First-principles data

crystal; space group; system; theory; remark; result
GeSe in non-crystalline form; -; reaction Ge-Ge + CH3OH → Ge-OCH3 + H-Ge of one molecule with one Ge-Ge bond, at one 2.6 Å bond picked as typical, with the attacked Ge bonded to 3 Se and 1 Ge, and the leaving Ge to 2 Se and 1 Ge at angles of 94° and 103° to the bond, at the transition state; r²SCAN+rVV10; "a learned potential made the glass; the attacked bond doesn't fully break"; "imaginary frequency (rest of the glass fixed) 1236 1/cm; r(Ge_attacked···Ge_leaving) 2.50 Å; internuclear distance r between the attacked germanium and the oxygen of the attacking molecule 2.03 Å; O(molecule)–H(transferred) distance 1.50 Å; Ge···H distance (leaving atom to transferred atom) 1.70 Å"
TMS-silylated amorphous SiO₂ with 2.1 O-SiMe3 and 2.1 OH per nm²; -; "O atom (in O3; bonded to 2 O) of reacted O3 (turned into CH3O3 (with CH3 from the slab, on Si)), surface coverage 0.69 nm⁻²"; HSE06 ΔSCF on r²SCAN+rVV10 geometries; "its lab check passed, but had no case like this; one small patch, and a learned potential made the glass; the surface is metastable, as it has a lower form; other products may be lower; less sure, as electrons probably drifted into a level that the hole pulls down"; "O 1s core-level binding energy (CLBE, from the surface's pre-adsorption vacuum level, aligned to one measured peak) 539.78 eV; O 1s relative binding energy (substrate line set to zero) 2.24 eV"
Si₀.₅Ge₀.₅(100) surface with OH on the Si atom and H on the Ge atom of every dimer, on alternating sides of the dimer row; -; etch step (*Ge)2(*GeH)Si(OH) + HCl(g) → (*Ge)(*GeH)SiCl(OH) + *GeH (HCl breaking the Si-Ge back bond), at the Si atom initially bonded to one O (1.66 Å) and three Ge (2.38, 2.39, 2.46 Å), 2.39 Å bond cleaved, 1.22 nm² surface cell; HSE06-D3(BJ)//r²SCAN+rVV10; "not checked against measurements; one random arrangement of the alloy"; "initial-state adsorption energy E_ad (negative for binding) -0.51 eV; product energy relative to the separated reactants -0.39 eV"
amorphous Ga-Zn oxide (Ga:Zn = 1:1); -; "O atom (bonded to 1 Ga and 2 Zn; 2.91 Å from the defect) at an O vacancy holding one H (charge +1; as H on metal; the missing O was bonded to 1 Ga and 3 Zn; nearest metals Ga at 1.9 Å, Zn at 2.1 Å, Zn at 2.7 Å, Ga at 2.8 Å and Zn at 3.1 Å)"; r2SCAN; "such values missed their lab check; a learned potential made the glass"; "nuclear quadrupole coupling constant C_Q of ¹⁷O 3.94 MHz; asymmetry parameter η of the electric field gradient tensor 0.65"
AlN(101̄0) surface carrying 6.5 adsorbed fluorine atoms per nm², with no adsorbates beforehand; -; simulation cell with a 0.93 nm² cross-section parallel to the surface; rev-vdW-DF2//r²SCAN+rVV10; a rebuilt layer, which a real surface needn't reach; E_vac(modified) − E_vac(unmodified), each relative to the potential deep in the slab 1.60 eV
GeO₂(110) (rutile, P4_2/mnm, clean surface); -; "etch step *GeF + HF(g) → *GeF-F + H (on 1 O) (HF splitting its H-F bond; once the site has reacted with 1 HF), computational cell spanning 1.07 nm² in the surface plane"; HSE06-D3(BJ)//r²SCAN+rVV10; sensitive to the slab's thickness; "calculated E_g of the thin slab before reaction, surface states included 3.54 eV; vacuum-referenced highest occupied eigenvalue of the slab prior to the step -9.10 eV; E_LUMO (slab, before reaction, vs. vacuum) -5.55 eV"
a-Al₂O₃/a-In₃GaZn₂O₈ stack; -; "In vacancy with added H (charge -2; 2.3 Å into the amorphous In3GaZn2O8 from the interface; nearest its centre are H at 0.8 Å, O at 1.0 Å and Zn at 1.5 Å) in a stack"; PBEsol on HSE06 geometries; "atoms' shifts narrowly missed their lab check; one small model of the interface; includes a wider rearrangement of the stack; atoms move off their sites"; "initial-state O 1s binding energy shift due to the defect, for a single atom 3.4 Å from the defect centre 0.01 eV; initial-state In 3d binding energy shift due to the defect, for a single atom 3.7 Å from the defect centre -0.39 eV; initial-state O 1s binding energy shift due to the defect, for a single atom 3.8 Å from the defect centre -0.37 eV; initial-state In 3d binding energy shift due to the defect, for a single atom 3.9 Å from the defect centre -0.32 eV; defect-induced initial-state O 1s binding-energy shift for one atom 4.0 Å from the defect center (lower-valued of 2 site types at that distance) -0.40 eV; defect-induced ΔE_B(O 1s) (initial state, one atom 4.0 Å from the defect center, higher of 2 distinct values there) 0.01 eV"
non-crystalline In–Ga–Zn oxide with [In]:[Ga]:[Zn] = 2:1:1; -; "O atom (bonded to 2 In and 1 Ga; to 3 In and 1 Ga without the defect; 2.74 Å from the defect) at an O vacancy holding one H (charge -1; as H on metal; the missing O was bonded to 3 In and 1 Zn; nearest metals In at 1.8 Å, In at 2.1 Å, Zn at 2.2 Å, In at 2.3 Å and Ga at 3.2 Å)"; LAK on r²SCAN geometries; "such values missed their lab check; a learned potential made the glass; it may ionize in a larger cell; metals trap two of the electrons, and in HSE06 such forms are almost never as stable as charge +1"; nuclear quadrupole coupling constant C_Q of ¹⁷O 4.48 MHz
zinc-blende InP; F-43m; Be on In's site next to O on P's site, in its lowest form at each charge; r2SCAN; -; "lowest principal elastic dipole moment at charge 0 (positive sign: defect expands the lattice) -17.4 eV; middle principal value of the elastic dipole tensor P_ij at q = 0 (positive = expands the crystal) -17.4 eV; P_1 in the 0 charge state (elastic dipole principal values ordered P_1 ≥ P_2 ≥ P_3, positive for dilatation of the crystal) -5.4 eV"
MeOH adsorbed on bare NiO(100); -; coverage 0.73 per nm², intact; rev-vdW-DF2//r²SCAN+rVV10; "not checked against measurements; no Hubbard U"; binding energy to the surface (negative if bound) -0.73 eV
the reaction Hf(MeCp)(NH3)* → Hf(NH3)* + (MeCp)* on Hf/N-terminated HfN(100); -; -; r²SCAN+rVV10//rev-vdW-DF2; "the same calculation in rev-vdW-DF2 missed its lab check; the saddle has no imaginary mode on a rigid slab; DFT didn't follow the whole path"; E_TS − E_IS, with the adsorbed reactant as initial state 1.08 eV
V_O with added N near the a-HfO₂/a-In₂O₃ interface; -; a-HfO₂ side of interface 1, d = 0.0 Å; HSE06; "one site in one model; a lower state of another sort isn't counted; a lower structure may be missing; the defect moves or rebonds away from this site; includes a wider rearrangement of the stack; its depth differs with its charge; not checked against measurements"; "binding energy of N relative to a free N atom (positive if bound), Fermi level at the VBM of amorphous In₂O₃ 7.15 eV; binding energy of N relative to a free N atom (positive if bound), Fermi level at midgap of amorphous In₂O₃ 4.10 eV"